L12 GeNi3 by r2SCAN -> maximum phonon energy 39 meV
antifluorite Ir2P by r2SCAN -> maximum phonon energy 54 meV
tetragonal Ag2Au3 in No. 139 by PBEsol+SOC -> maximum phonon energy 21 meV
Ti2Ir3In2 in R-3m by PBEsol+SOC -> maximum phonon energy 40 meV
monoclinic ordered TiGe0.75Si0.25 in No. 11 by r2SCAN -> maximum phonon energy 51 meV
orthorhombic S3Sb2, p-type transport by PBEsol on HSE06 bands+SOC -> maximum phonon energy 42 meV
tetragonal Ni2P2Y in No. 139 by r2SCAN -> maximum phonon energy 48 meV
hexagonal Mg3Pd in No. 185 by r2SCAN -> maximum phonon energy 39 meV
tetragonal CaCo2Si2 in No. 139 by r2SCAN -> maximum phonon energy 51 meV
tetragonal AlPPt5 in No. 123 by r2SCAN -> maximum phonon energy 44 meV
tetragonal IrLaP in No. 109 by r2SCAN -> maximum phonon energy 41 meV
cubic CaCu4In in No. 216 by r2SCAN -> maximum phonon energy 31 meV
tetragonal BaGe2IrRu in No. 119 by r2SCAN -> maximum phonon energy 34 meV
tetragonal Ag2NdSi2 in No. 139 by r2SCAN -> maximum phonon energy 56 meV
tetragonal CaGe2Ru2 in No. 139 by r2SCAN -> maximum phonon energy 35 meV
rhombohedral GeSbTe3 in No. 160 by PBEsol+SOC -> maximum phonon energy 22 meV